DFT results

We ran HSE06 on an extra F atom at the dangling bond of a C atom bound to three Si atoms near the interface of SiO2 on the (0001) and (000-1) faces of 4H-SiC (d = 0.9 Å into 4H-SiC, interface 2: SiO2/C-face 4H-SiC(000-1)) (remark: one site in one model; the site was built around H, so may be tight; a lower structure may be missing; not checked against measurements) and found that its energy of the passivation reaction with atoms taken from or returned to F2 molecules, for a Fermi level in the middle of the 4H-SiC band gap (negative when exothermic) is -3.04 eV and its passivation reaction energy (negative if exothermic) from HF, releasing 1/2 H2 (Fermi level at mid-gap of 4H-SiC) is -0.13 eV. When an O vacancy with added 2 F near the interface of amorphous Al2O3 on β-Ga2O3(-201) (1.1 Å into the amorphous Al2O3 from interface 1) is calculated with HSE06 (remark: one site in one model; a lower structure may be missing; not checked against measurements), the passivation reaction energy (negative if exothermic) exchanging atoms with F2 molecules (Fermi level at mid-gap of β-Ga2O3) is -6.60 eV and the passivation reaction energy (negative if exothermic) from 2 HF, releasing H2 (Fermi level at mid-gap of β-Ga2O3) is -0.79 eV. When V_O with 2 added F near the a-SiO2/a-InGaZnO4 interface (in the amorphous InGaZnO4, 2.2 Å away from interface 2) is calculated with HSE06 (remark: one site in one model; the defect moves or rebonds away from this site; an unsure charge correction; a lower structure may be missing; not checked against measurements), the passivation energy with respect to molecular F2 for EF at midgap of amorphous InGaZnO4 (exothermic < 0) is -4.54 eV and the passivation energy, 2 HF in and H2 out, exothermic < 0, Fermi level at amorphous InGaZnO4 mid-gap is 1.27 eV. We ran HISS on an As dangling bond (backed by one Al, one Ga and one In) with added F near the interface of Al2O3 on As-terminated In0.5Ga0.5As(001) (1.1 Å into the In0.5Ga0.5As from its upper (001) interface with Al2O3, arsenic-terminated (interface 1)) (remark: one site in one model; the site was built around H, so may be tight; a lower structure may be missing; the passivant doesn't stay bonded at the defect; the defect moves or rebonds away from this site; not checked against measurements) and found that its passivation reaction energy relative to F2 molecules, with the Fermi level at In0.5Ga0.5As midgap (negative if exothermic) is -4.59 eV and its passivation reaction energy (negative if exothermic) from HF, releasing 1/2 H2 (Fermi level at mid-gap of In0.5Ga0.5As) is -1.55 eV. We ran r2SCAN on an O vacancy with added F near the interface of amorphous HfO2 on amorphous SiO2 (1.2 Å into the amorphous HfO2 from interface 1) (remark: one site in one model; a nearby site is lower; a lower state of another sort isn't counted; a lower structure may be missing; includes a wider rearrangement of the stack; not checked against measurements) and found that its passivation energy with respect to molecular F2 for EF at midgap of amorphous HfO2 (exothermic < 0) is -5.35 eV and its defect passivation energy using HF precursor, 1/2 H2 released, mid-gap Fermi level of amorphous HfO2 (negative = energy released) is -2.53 eV. When a Ga dangling bond (backed by three N) with added F near the interface of Al2SiO5 on GaN(0001) (Al2SiO5/GaN interface 1, gallium-polar (0001) orientation of the GaN, 0.8 Å into the GaN) is calculated with r2SCAN (remark: one site in one model; the site was built around H, so may be tight; a lower structure may be missing; the passivant also bonds to other atoms; not checked against measurements), the passivation reaction energy relative to F2 molecules, with the Fermi level at GaN midgap (negative if exothermic) is -3.65 eV and the passivation reaction energy (negative if exothermic) from HF, releasing 1/2 H2 (Fermi level at mid-gap of GaN) is -0.83 eV. When O vacancy with added F near the amorphous HfO2/amorphous InGaZnO4 interface (in the amorphous HfO2, 1.9 Å away from interface 1) is calculated with HSE06 (remark: one site in one model; includes a wider rearrangement of the stack; a lower structure may be missing; not checked against measurements), the passivation energy with respect to molecular F2 for EF at midgap of amorphous InGaZnO4 (exothermic < 0) is -2.08 eV and the defect passivation energy using HF precursor, 1/2 H2 released, mid-gap Fermi level of amorphous InGaZnO4 (negative = energy released) is 0.83 eV. When F added to a threefold-coordinated Si atom (bonded to three C) near the 4H-SiC(0001)–Al2O3 interface (d = 0.9 Å into 4H-SiC, interface 1: Al2O3/Si-face 4H-SiC(0001)) is calculated with HISS (remark: one site in one model; the site was built around H, so may be tight; a lower structure may be missing; not checked against measurements), the energy of the passivation reaction with atoms taken from or returned to F2 molecules, for a Fermi level in the middle of the 4H-SiC band gap (negative when exothermic) is -5.54 eV and the passivation reaction energy (negative if exothermic) from HF, releasing 1/2 H2 (Fermi level at mid-gap of 4H-SiC) is -2.50 eV. We ran HISS on a Si dangling bond (backed by three Si, a centre of the Pb family) with added F near the interface of Si(110)/SiO2 system (0.8 Å deep in Si, measured from interface 2) (remark: one site in one model; the site was built around H, so may be tight; a lower structure may be missing; not checked against measurements) and found that its energy of passivation with F2 molecules as the source or sink of atoms (EF midway between the Si VBM and CBM, negative if exothermic) is -4.82 eV and its HF passivation energy E_pass with 1/2 H2 evolved (EF = Ev + Eg/2 of Si, exothermic if negative) is -1.78 eV. When O vacancy with added F near the amorphous Al2O3/amorphous In3GaZn2O8 interface (in the amorphous In3GaZn2O8, 0.4 Å away from interface 1) is calculated with HISS (remark: one site in one model; a lower structure may be missing; not checked against measurements), the passivation energy with respect to molecular F2 for EF at midgap of amorphous In3GaZn2O8 (exothermic < 0) is -2.86 eV and the defect passivation energy using HF precursor, 1/2 H2 released, mid-gap Fermi level of amorphous In3GaZn2O8 (negative = energy released) is 0.18 eV. We ran HISS on O vacancy with added F near the amorphous HfO2/amorphous InGaZn4O7 interface (in the amorphous HfO2, 1.0 Å away from interface 1) (remark: one site in one model; the defect moves or rebonds away from this site; a lower structure may be missing; not checked against measurements) and found that its passivation energy with respect to molecular F2 for EF at midgap of amorphous InGaZn4O7 (exothermic < 0) is -2.31 eV and its defect passivation energy using HF precursor, 1/2 H2 released, mid-gap Fermi level of amorphous InGaZn4O7 (negative = energy released) is 0.73 eV. When an O vacancy with added F near the interface of amorphous HfO2 on amorphous In3GaZn2O8 (0.5 Å into the amorphous In3GaZn2O8 from interface 1) is calculated with r2SCAN (remark: one site in one model; a lower structure may be missing; not checked against measurements), the passivation energy with respect to molecular F2 for EF at midgap of amorphous In3GaZn2O8 (exothermic < 0) is -4.69 eV and the defect passivation energy using HF precursor, 1/2 H2 released, mid-gap Fermi level of amorphous In3GaZn2O8 (negative = energy released) is -1.87 eV.